First-principles data

At the r2SCAN level, a 2D sheet of TiMn2S6 shows an ionization energy of 5.97 eV.

According to HSE06, a (010)-oriented surface of Pb5S2SeTe2 (Imm2) (film 12.4 angstroms in thickness) has an ionization energy of 4.76 eV.

At the r2SCAN+rVV10 level, a (010)-oriented surface of NaMn3O6 (C2/m) (film 12.6 angstroms in thickness) shows an ionization energy of 4.25 eV.

According to r2SCAN+D3(BJ), a (010)-oriented surface of Cu2V2O7 (Fdd2) (film 10.2 angstroms in thickness) (remark: not the ground state) has an ionization energy of 6.91 eV.

At the PBEsol level, a (010)-oriented surface of Cs2PbZn2S4 (C2/m) (film 6.1 angstroms in thickness) shows an ionization energy of 3.20 eV.

According to r2SCAN+D4+SOC, the (110) surface of BaPo (Fm-3m) (10.0 Å film) has an ionization energy of 3.68 eV.

According to LDA, a 2D sheet of ScSb5Se6Te3 (Cm) (2-layer-thick film) (remark: doubtful) has an ionization energy of 4.18 eV.

According to HSE06, the (100) surface of Ba2HoTaO6 (I4/m) (5.9 Å film) has an ionization energy of 5.65 eV.

At the r2SCAN level, a neutral Te-on-W antisite (12-fold site) in a sheet of WSTe (36-atom cell) shows an ionization energy of 4.89 eV.

According to r2SCAN, a (10-10)-oriented surface of AgAlO2 (P63/mmc) (film 7.5 angstroms in thickness) has an ionization energy of 5.30 eV.

At the rVV10 level, a 2D sheet of Ge2SnF8 (C2/m) (2-layer-thick film) shows an ionization energy of 7.36 eV.

According to SCAN+rVV10, a (10-11)-oriented surface of Sr3Bi2 (R-3c) (film 10.4 angstroms in thickness) has an ionization energy of 3.54 eV.

At the rMS-RPBEl level, the (010) surface of Ag2HgGeS3Se (Cm) (15.9 Å film) shows an ionization energy of 5.88 eV.

At the PBEsol level, a (11-20)-oriented surface of AgCl (R3m) (film 8.4 angstroms in thickness) shows an ionization energy of 6.50 eV. Experimentally, AgCl (Fm-3m) has an ionisation energy of 6 eV (photoemission threshold).

According to r2SCAN, a (10-11)-oriented surface of MgHfO3 (R-3) (film 17.5 angstroms in thickness) has an ionization energy of 6.52 eV.

At the MS1 level, a (001)-oriented surface of ZnVO3 (P-1) (film 19.9 angstroms in thickness) shows an ionization energy of 5.34 eV.